formula; symmetry; system; theory; result
orthorhombic SrCaRh4Sn4; Cmmm, No. 65; uniaxially strained by -1.5% along [001]; PBEsol+DMFT; "largest lasting moment of a d shell in the paramagnet 0.033 μB; largest instantaneous moment of a d shell 1.137 μB; mass enhancement of the quasiparticles 1.066"
monoclinic ZnGePAs; Cc, No. 9; -; GGA-PBEsol; bulk modulus 76 GPa